crystal	space group	case	method	result
Sc₄GeTe₄	C2/m	(110) slab, d_slab = 11.3 Å	r2SCAN meta-GGA	average nearest-neighbour interatomic distance 2.732 Å; slab thickness between the outermost nuclei 11.44 Å; minimum distance between any two atoms 2.521 Å
GdTlSe2	R-3m	-	HSEsol	theoretical energy gap 1.28 eV
HfNb₆AlC₄	P6̄m2	-	r2SCAN+rVV10	mean density of states in a window of roughly ±0.4 eV centred on EF 0.428 states/eV per atom
Y₂Hf₃Zn₂	R3m	Zn-site Cd (CdZn) (next to 4 Hf, 4 Y and 3 Zn), 1-in-8 replacement	GGA-PBEsol	mean density of states in a window of roughly ±0.4 eV centred on EF 0.713 states/eV per atom